magnesium aluminate spinel ([001] axis strained uniaxially by -3%) was studied in DFT-PBEsol, where its density equals 3.577 g/cm^3, its average nearest-neighbor distance equals 1.905 Å, its shortest bond length from O to its first coordination sphere equals 1.899 Å, its distance from O to its farthest first-shell neighbor equals 1.940 Å and its average lateral strain equals 1.135 %. Experimentally, unstrained MgAl2O4 (spinel, Fd-3m) has a density of 3.55 g/cm³. Within DFT-PBEsol, Ta3Au in Fm-3m is found to have a density of 17.70 g/cm^3, an average nearest-neighbor distance of 2.825 Å, a length of lattice vector a of 6.524 Å, an avg. distance from Ta to its 8 NNs of 2.825 Å and an avg. distance from Au to its 8 NNs of 2.825 Å. CdMgTe2 in R3m was studied in DFT-PBEsol, where its density equals 4.814 g/cm^3, its average nearest-neighbor distance equals 2.794 Å, its length of lattice vector a equals 4.578 Å, its c lattice constant equals 22.34 Å and its average of the 4 shortest interatomic distances from the Mg site equals 2.788 Å. Within DFT-PBEsol, Cs3KCl4 in Pm-3m is found to have a density of 3.079 g/cm^3, an average nearest-neighbor distance of 3.394 Å, a length of lattice vector a of 6.787 Å, an avg. distance from K to its 6 NNs of 3.394 Å and an avg. distance from Cs to its 6 NNs of 3.394 Å. In2BAs2Sb in I-4m2 was studied in DFT-r2SCAN, where its density equals 5.672 g/cm^3, its average nearest-neighbor distance equals 2.471 Å, its length of lattice vector a equals 4.047 Å, its c lattice constant equals 18.30 Å and its average of the 4 shortest interatomic distances from the B site equals 2.285 Å. AlPS4 in I-4 was studied in DFT-PBEsol, where its density equals 2.343 g/cm^3, its average nearest-neighbor distance equals 2.097 Å, its length of lattice vector a equals 5.536 Å, its c lattice constant equals 8.614 Å and its average distance from the S site to the atoms in its nearest-neighbour shell equals 2.060 Å. Within DFT-r2SCAN, calcium chloride in No. 225 is found to have a density of 2.446 g/cm^3, an average nearest-neighbor distance of 2.903 Å, a length of lattice vector a of 6.704 Å and an average of the 4 shortest interatomic distances from the Cl site of 2.903 Å. As measured, CaCl2 (Pnnm) has a density of 2.2 g/cm³ (given as relative density). magnesium sulfate in No. 82 was studied in DFT-PBEsol, where its density equals 1.922 g/cm^3, its average nearest-neighbor distance equals 1.553 Å, its length of lattice vector a equals 5.221 Å, its c lattice constant equals 7.630 Å and its average of the 4 shortest interatomic distances from the Mg site equals 1.933 Å. Experimentally, MgSO4 (orthorhombic, Cmcm) has a density of 2.96 g/cm³.